Calculated properties

| compound | space group | system | theory | remark | result |
|---|---|---|---|---|---|
| the reaction (CH3)2NNH2* → CH3N(CH2)NH2* + H* on Mo(110) precovered with 10.7 O per nm² | - | 1.12 nm² cell | r2SCAN+rVV10//rev-vdW-DF2 | the same calculation in rev-vdW-DF2 missed its lab check on clean surfaces' barriers; the layer rearranges into a higher form than its reference, and a lower one may exist; the layer has a lower arrangement that the search missed; the barrier may be too high, as the path starts above the reactants' lowest state | activation barrier relative to the adsorbed reactant 1.62 eV |
| Y2O3 (bulk) | Ia-3 | etch reaction 1/2 Y2O3(s) + 3 HCl(g) + 2 pyridine(g) → YCl3(py)2(g) + 1.5 H2O(g) (py = pyridine) | HSE06-D3(BJ)//r2SCAN+rVV10 | only r2SCAN+rVV10 has a lab check's verdict | total reaction energy per atom removed -1.63 eV |
| bare (010) face of beta-Ga2O3 | - | O atom (bonded to H and C, and to Ga of the surface; donating an H bond to O) of intact adsorbed iPrOH, adsorbate coverage of 0.73 per nm² | HSE06 ΔSCF on r2SCAN+rVV10 geometries | not checked against measurements; the surface is metastable, as it has a lower form | core-level O 1s binding-energy shift relative to O bonded to H and C in gaseous iPrOH 0.14 eV |
| a single Mn adatom on Si(100)-(2×1), with one H on each dimer atom | - | including any reaction with the surface | rev-vdW-DF2 | the same calculation in r2SCAN+rVV10 missed its lab check; an atom lies within the surface; it reacts with the surface, and a lower structure may well be missing | adsorption energy relative to the isolated gas-phase atom (positive = exothermic) 2.04 eV |
| zircon-type hafnium orthosilicate | - | P_Si-Y_Hf pair, charge 0, C2v symmetry, local vibrational mode: the only one | PBEsol at r2SCAN's lattice | its lab check passed, but had no case like this; may lie within the host's longitudinal optical band | harmonic vibrational wavenumber 1116 cm-1 |
| cluster of 2 Nb atoms on pristine, unpassivated wurtzite ZnO(10-10) | - | most favorable adsorption geometry found, cluster unreacted with the surface | r2SCAN+rVV10 | this method missed its lab check; rests on an intact structure that is metastable against reacting with the surface | Eb = [n E_adatom/slab − E_cluster/slab − (n − 1) E_slab]/n 1.08 eV; E_(N−1) + E1 − EN (adsorbed clusters and isolated adatom) 2.16 eV; ΔE per atom relative to bulk metal 2.25 eV; energy released per atom on forming the adsorbed cluster from free gas-phase atoms (positive if exothermic) 4.51 eV |
| reaction Ti(N(CH3)2)2Cl2* → Ti(N(CH3)2)Cl2* + N(CH3)2* on Al-terminated γ-TiAl(110) precovered with 6.6 H per nm² | - | in-plane cell area 1.37 nm² | harmonic transition-state theory on RPBE//rev-vdW-DF2 | counts from the reactant's rearranged layer; may be too fast, as any rise to the separated fragments isn't counted | log10(reaction probability per collision from the gas) at 300 °C, site blocking by the layer ignored -9.2 |
| substitutional As on the Al site near the interface of Al2O3 on cation-terminated In0.5Ga0.5As(001) | - | 1.5 Å into the amorphous Al2O3 from interface 1, the upper cation-terminated (001) face of In0.5Ga0.5As against Al2O3, at a site bonded to 4 O | r2SCAN | one site in one model; shallow levels aren't counted | sole stable charge state within the In0.5Ga0.5As band gap 0.00 e |
| wurtzite aluminum nitride | - | Mg_Al-Zn_Al pair, charge -1, spin 1/2, about Cs symmetry, nucleus: Al with 4 N at 1.86 to 1.90 Å, 1.86 Å from the atom with the most spin, mean of 2 alike | HSE06 | - | ²⁷Al quadrupolar coupling constant 3.19 MHz; EFG asymmetry parameter η 0.59; ∫(ρ↑ − ρ↓) dV over the atom's Voronoi cell -0.002 electrons; site-projected net spin of s character (PAW sphere) -0.003 electrons; net p-electron spin within the atom's projector augmented-wave sphere -0.005 electrons; d contribution to the site's PAW-sphere spin magnetisation 0.003 electrons |
| amorphous oxide of In and Zn in the atomic ratio 5:1 | - | In atom (bonded to 5 O at 2.10 to 2.21 Å), quenched, defect-free, sample ID 6 | LAK on r2SCAN geometries | such values missed their lab check, which had only other elements; a learned potential made the glass | ¹¹⁵In nuclear quadrupole coupling constant (C_Q) 131 MHz |
| second saddle point on the aqueous ClO⁻ oxidation pathway of the Si-Si bond of SiH2F-SiH3, a silicon cluster model | - | 3 further explicit waters, etchant at 1 mol/L, multistep oxidation; at this point: Si-O forms, Si-Si breaks and O-Cl breaks | ωB97M-V/SMD//B3LYP-D4 | - | Si(central)–Si(leaving) Wiberg index 0.72; intrinsic atomic orbital (IAO) charge on the Si center 1.01 e; IAO partial charge of the leaving silicon atom 0.35 e |
| P42/nmc-phase HfO2 whose cation sites are 6.25% Y and whose O sites are 1.56% vacant, the vacancies compensating the dopant | - | in-plane lattice fixed to the polar phase's (111) plane at +2% biaxial strain, most stable orientation of this phase, one Hf30Y2O63 special quasirandom structure | r2SCAN+rVV10 | this method missed its lab check; the tetragonal cell is distorted, and is tetragonal only on average | relative energy with respect to the ferroelectric Pca2_1 film 13.1 meV per formula unit |
| Mo3Al | Pm-3n, No. 223 | Os_Al center, chemical-potential range limited by precipitation of the pure elements or by vacancies forming spontaneously, without other compounds as competing phases | PBEsol on r2SCAN geometries | not checked against measurements | solution energy of Os under Mo-rich conditions, relative to bulk Os 0.60 eV; solution energy of Os under Al-rich conditions, relative to bulk Os 1.56 eV |
| zinc-blende CdTe | F-43m | Cu migration by the interstitial mechanism, path: the lowest for long-range travel, charge +1 | r2SCAN | a rival form or path lies close; not checked against measurements | activation volume for migration (positive when the barrier increases with pressure) -2.5 Å^3; strain derivative of the migration barrier for biaxial strain in the (001) plane (tensile positive), minimum over orientations 1 meV/%; strain derivative of the migration barrier for biaxial strain in the (001) plane (tensile positive), maximum over orientations 6 meV/%; smallest signed change in migration barrier per unit tensile strain over all orientations, uniaxial stress along [110] -11 meV/%; maximum strain derivative of the migration barrier over orientations, uniaxial stress along [110] (tensile strain positive) 12 meV/% |
| a-In–Ga–Zn–O with cation ratio In:Ga:Zn = 4:1:1 | - | 12 non-hydroxyl O atoms (those within 4 Å of the defect) at interstitial H (charge +1; as a hydroxyl; nearest metals Zn at 2.4 Å, Ga at 2.5 Å, In at 2.6 Å, In at 2.8 Å and In at 2.9 Å) | r2SCAN | not checked against measurements; a learned potential made the glass; without the cell's charged background, about 0.2 eV higher per unit of positive charge | mean O 1s binding energy shift in the initial-state approximation, relative to the same atoms without the defect 0.09 eV |
| EtSH adsorbed on GaN(0001), with H on three in four of the top Ga atoms | - | molecular adsorbate, areal density 0.95 nm⁻² | r2SCAN+rVV10 | the slab has an unscreened polarization field | distortion energy of the surface on adsorption 0.31 eV; adsorbate contribution to the deformation energy 0.03 eV; interaction energy of the deformed adsorbate and surface -1.78 eV; ΔEc,nl on adsorption (nonlocal dispersion term) -0.30 eV |
| ruthenium metal | P63/mmc, No. 194 | B_i-O_i defect pair, 96-site supercell, B–O distance 4.85 Å, no shared host neighbors, B coordinated by 6 Ru and O by 4 Ru | r2SCAN | - | relaxation volume change ΔV_rel on pairing -0.1 Å^3; maximum host-atom displacement 0.39 Å; QTAIM atomic charge q(B) -0.04 e; closest B-Ru contact 2.00 Å; QTAIM atomic charge q(O) -0.96 e; closest O-Ru contact 1.88 Å |
| TaH3(CH3O)2 + SiH4 → TaH4(CH3O) + SiH3OCH3 (gas-phase ligand exchange) | - | - | CCSD(T)//ωB97X-D3(BJ) | not checked against measurements; the saddle lies below the separated products; its basis overbinds saddles with such heavy atoms, so the barrier is probably too low | Δ‡H at 298 K (singlet PES, referenced to separated reactants) 49.2 kJ mol⁻¹ |
| 4H-silicon carbide | - | vanadium at the silicon position next to interstitial fluorine, 4H polytype, charge -2, spin 1, on the hexagonal site of Si, about Cs symmetry, nucleus: F with 2 Si at 1.86 Å and 1 V at 1.92 Å, part of the defect, 1.92 Å from the atom with the most spin | HSE06 | in a test radical the isotropic part was over 25% off the all-electron value | isotropic ¹⁹F hyperfine coupling constant -5.24 MHz; ¹⁹F dipolar hyperfine coupling T (A∥ = A_iso + 2T) 5.70 MHz |
| the reaction CH3CH(CH3)OH* → CH3C(CH3)OH* + H* on Rh(111) precovered with 1.9 (Cp) per nm² | - | 1.57 nm² cell | harmonic transition-state theory on RPBE//rev-vdW-DF2 | any barrier to entering the layer is left out; may be too fast, as any rise to the separated fragments isn't counted | log10(reaction probability per collision from the gas) at 300 °C, site blocking by the layer ignored -14.1 |
| titanium disilicide | Cmcm, No. 63 | free-standing [001] NW (diameter 0.95 nm), modeled as a periodic Ti6Si12 cell of 18 atoms | PBEsol on rescaled r2SCAN geometries | this method missed its lab check on elements' work functions | work function 4.27 eV |
| a-In–Ga–Zn–O with cation ratio In:Ga:Zn = 1:4:1 | - | Ga atom (bonded to 4 O; 3.96 Å from the defect) at an O vacancy holding one H (charge +1; as H on metal; the missing O was bonded to 2 Ga and 1 Zn; nearest metals Ga at 1.7 Å, Ga at 2.2 Å, Zn at 2.7 Å, Ga at 2.9 Å and Ga at 3.5 Å) | r2SCAN | such values missed their lab check; a learned potential made the glass; the sign means little, as η is near 1 | C_Q(⁷¹Ga) -17.9 MHz; EFG asymmetry parameter η 0.91 |
| diniobium nitride | P-31m, No. 162 | magnesium impurity atoms dissolved, chemical-potential range limited by precipitation of the pure elements or by vacancies forming spontaneously, without other compounds as competing phases | r2SCAN | this method missed its lab check | Nb-rich equilibrium activation enthalpy of diffusion via V_Nb, with its most stable site as the zero of energy 6.13 eV; equilibrium activation energy Q for diffusion via Nb vacancies in the N-rich limit, measured from its lowest-energy site 4.55 eV |
| a-In–Ga–Zn–O with cation ratio In:Ga:Zn = 2:1:2 | - | Zn atom (bonded to 4 O at 1.94 to 2.05 Å) (the lower in coupling of 2 such), quenched, defect-free, sample ID 5 | r2SCAN with semicore states | such values missed their lab check; a learned potential made the glass | ⁶⁷Zn quadrupole coupling C_Q (eQV_zz/h) 14.4 MHz |